## BaGa (R-3m, No. 166)
r²SCAN+rVV10 results
G: 10 GPa
Young's modulus of elasticity: 25 GPa

## Sr₂Ir₂Sn (C2/c, No. 15)
r²SCAN+rVV10 results
G: 37 GPa
Young's modulus of elasticity: 97 GPa

## InAs₂Te (P4/mmm, No. 123)
r²SCAN+rVV10 results
G: 34 GPa
Young's modulus of elasticity: 87 GPa

## ZrPd₆Cu (P4/mmm, No. 123)
DFT (r2SCAN) results
G: 54 GPa
Young's modulus of elasticity: 148 GPa

## TiGeSi (Cmcm, No. 63)
DFT (r2SCAN) results
G: 95 GPa
Young's modulus of elasticity: 227 GPa

## CdNi₂O₄ (I4₁/amd, No. 141)
r²SCAN+U results
G: 42 GPa
Young's modulus of elasticity: 115 GPa

## CrRuP (Pnma, No. 62)
DFT (r2SCAN) results
G: 111 GPa
Young's modulus of elasticity: 279 GPa

## NiSbAs (Pmn21)
r²SCAN+rVV10 results
G: 56 GPa
Young's modulus of elasticity: 143 GPa

## SrHgAl (Imm2)
DFT (r2SCAN) results
G: 31 GPa
Young's modulus of elasticity: 77 GPa

## LiSrBi (Pnma, No. 62)
DFT (r2SCAN) results
G: 25 GPa
Young's modulus of elasticity: 59 GPa

## MgIrF₆ (R-3, No. 148)
DFT (r2SCAN) results
G: 29 GPa
Young's modulus of elasticity: 66 GPa

## BaMg₅Bi₄ (P-3m1, No. 164)
DFT (r2SCAN) results
G: 17 GPa
Young's modulus of elasticity: 44 GPa